Crystal; Symmetry; System; Method; Remark; Eem for electron capture at q = -1 (vertical, if radiative) [eV]; Vertical optical transition energy for electron ionization at q = -2 [eV]
monoclinic HfO2; P21/c; Au on Hf's site, net spin 0 μB at charge -1 and 1 μB at charge -2; HSE06 hybrid DFT; such energies were too low in their lab check; 0.94; 3.67